- Ta4Rh2C in Fd-3m: r²SCAN, at 300 K with vibrations volume at 300 K with vibrations by r2SCAN 15.11 Å³ per atom